{"formula": "NaInSe2", "sg": "I-42d", "xc": "derived from perturbation theory for the dielectric response (r2SCAN)", "maximum principal refractive index n_max": 2.22, "average Born effective charge of In [e]": 2.75}